DFT results

crystal & symmetry & method & E$_{AFM}$ − E$_{FM}$ (RPA) [meV per magnetic atom] \\
\hline
Sr$_2$Cu$_2$VF$_{12}$ & P$\bar{1}$, No. 2 & the RPA on the spins' coupling (on r2SCAN+U's orbitals) & -6 \\